{"formula": "HBr on pristine WC(0001) with an outermost W layer", "case": "coverage 1.14 per nm², intact", "xc": "rev-vdW-DF2", "remark": "at best metastable, as a reacted form is lower in r2SCAN+rVV10", "shortest bond from adsorbate Br to surface W [Å]": 2.75}